r²SCAN predicts that a thin (100)-oriented layer of MgHfBi (~11 Å slab cut parallel to {110} of the tetragonal parent structure, with Cd occupying the outermost Mg sites) has an E_vac − EF of 4.10 eV.
HSE gives the MgGa₂ (0001) surface in P6₃/mmc, No. 194 (13.6 Å thick layer) an E_vac − EF of 4.55 eV.
r²SCAN gives the Ni₃Cu (110) surface in P4/mmm, No. 123 (7.0 Å thick layer) an E_vac − EF of 4.83 eV.
r2SCAN+D3(BJ) gives a sheet of TiMoSe4 in Cm (3 layers) an E_vac − EF of 5.83 eV.
GGA-PBEsol gives the Au₄Cu₄Ge (001) surface in I4/mmm, No. 139 (3.8 Å thick layer) an E_vac − EF of 4.90 eV.
GGA-PBEsol gives a substitutional Bi impurity at the W site (BiW) (next to 5 S and 1 Te) in a sheet of W₂S₃Te (1 in every 12 substituted) (remark: doubtful) an E_vac − EF of 5.41 eV.
GGA-PBEsol predicts that the BaPdAs (112̄0) surface in P6̄m2, No. 187 (10.8 Å thick layer) has an E_vac − EF of 3.43 eV.
TM gives the (10-10) surface of HfNiAuAl in P-3m1 (7.3 Å film) an E_vac − EF of 4.17 eV.
r²SCAN predicts that the BaRu₂O₆ (100) surface in Pbam, No. 55 (9.0 Å thick layer) has an E_vac − EF of 4.85 eV.
TASK gives a free-standing 2D crystal of NiSe₂ in P3̄m1, No. 164 (5 ML) an E_vac − EF of 5.06 eV.
HISS gives the Ca₃Cu₄Ga₄ (100) surface in I4̄3m, No. 217 (11.2 Å thick layer) an E_vac − EF of 4.27 eV.
WC gives the RhPt₂Zn (100) surface in I4/mmm, No. 139 (7.7 Å thick layer) an E_vac − EF of 5.06 eV.
r²SCAN gives the TiPtGa (112̄0) surface in P6₃/mmc, No. 194 (8.7 Å thick layer) an E_vac − EF of 4.84 eV.
rVV10 predicts that the Ta₄W (100) surface in I4/m, No. 87 (3.6 Å thick layer) has an E_vac − EF of 4.27 eV.
r²SCAN gives the K₂MgCoH₆ (112̄0) surface in P3̄m1, No. 164 (8.6 Å thick layer) an E_vac − EF of 2.52 eV.
GGA-PBEsol predicts that the Cu₃Ge (100) surface in I4/mmm, No. 139 (11.0 Å thick layer) has an E_vac − EF of 4.72 eV. Experiment gives Cu3Ge (ε1 (orthorhombic), Pmmn) a work function of 4.47 eV (film, epitaxial on c-plane sapphire, twinned, average over surface, KPFM).
HSE predicts that the MgScZr (100) surface in P4/nmm, No. 129 (8.0 Å thick layer) has an E_vac − EF of 3.25 eV.
r²SCAN gives the SrCoGe₂ (112̄0) surface in R3̄m, No. 166 (8.0 Å thick layer) (remark: doubtful) an E_vac − EF of 3.44 eV.
HSE predicts that a thin (0001)-oriented layer of Mn₃Fe (~12 Å thick ({0001} of the parent hexagonal lattice), outermost Fe replaced by Sn) has an E_vac − EF of 4.35 eV.
LDA gives a free-standing 2D crystal of ZrSnTeS₃ (remark: doubtful) an E_vac − EF of 5.63 eV.
r²SCAN gives the (110) surface of RuRhAl2 in Fm-3m (4.2 Å film) an E_vac − EF of 4.76 eV.
GGA-PBEsol predicts that the Ca₃Zn₂Si₄ (110) surface in C2/m, No. 12 (7.7 Å thick layer) has an E_vac − EF of 3.57 eV.
rVV10 gives a free-standing 2D crystal of HfTiTe₄ in P2/m, No. 10 (3 ML) an E_vac − EF of 5.00 eV.
SCAN+rVV10 gives the Fr₂NbBr₆ (111) surface in Fm3̄m, No. 225 (12.4 Å thick layer) an E_vac − EF of 3.97 eV.
r2SCAN+SOC gives the IrB₃ (112̄0) surface in P6₃/mmc, No. 194 (4.4 Å thick layer) an E_vac − EF of 5.28 eV.
GGA-PBEsol gives a thin (110)-oriented layer of TiTaMoIr (thickness ≈ 9 Å, Co substituted for the outermost Ir) an E_vac − EF of 4.56 eV.
BEEF-vdW gives the Ti₄TaCo₅ (101) surface in P4/mmm, No. 123 (11.4 Å thick layer) an E_vac − EF of 4.19 eV.
r2SCAN+SOC gives the SrPt₂GaAl (100) surface in I4̄m2, No. 119 (4.2 Å thick layer) an E_vac − EF of 3.42 eV.
HSE predicts that the (110) surface of Ti4MoCo3 in P4/mmm (4.3 Å film) has an E_vac − EF of 4.28 eV.
mBEEF predicts that the (110) surface of VNi2Al in Fm-3m (6.1 Å film) has an E_vac − EF of 4.66 eV.
BEEF-vdW gives a thin (101)-oriented layer of RhAu₄ (thickness ≈ 10 Å, indexed as {531} in the underlying cubic cell, Pt substituted for the outermost Au) an E_vac − EF of 5.67 eV.
r²SCAN gives the (10-11) surface of alpha-B in R-3m (8.0 Å film) an E_vac − EF of 4.80 eV. As measured, B (phase not stated) has a work function of 4.5 eV (photoelectric).